According to r²SCAN, Ir (#225) (under uniaxial tension along [110], all other stress components relaxed) has an interatomic distance for the most elongated Ir–Ir neighbor pair under 0% tensile strain of 2.718 angstrom, an interatomic distance for the most elongated Ir–Ir neighbor pair under 1% tensile strain of 2.745 angstrom, an interatomic distance for the most elongated Ir–Ir neighbor pair under 2.5% tensile strain of 2.786 angstrom, an interatomic distance for the most elongated Ir–Ir neighbor pair under 5% tensile strain of 2.854 angstrom and an interatomic distance for the most elongated Ir–Ir neighbor pair under 7.5% tensile strain of 2.922 angstrom.